1. uncovered, distorted (100) face of TaN in its cubic phase, surface Ta atom (bonded to 3 N, and to N and F of the adsorbate; 0.3 Å above the adsorbate-free surface's top heavy atom) beside reacted NF3 (split into N (on Ta) and 3 × F (on Ta)), coverage 0.65 per nm²: r2SCAN ΔSCF on r2SCAN+rVV10 geometries (remark: its lab check passed, but had no case like this; the thin slab distorts; the surface is metastable, as it has a lower form; the slab is probably too thin, so it may be 0.4 eV off; other products may be lower) Ta 4f7/2 binding energy shift relative to the substrate peak 0.98 eV, initial-state term of ΔEB(Ta 4f7/2) relative to the substrate line 0.24 eV, final-state component of the Ta 4f7/2 CLS (referenced to the substrate line) 0.74 eV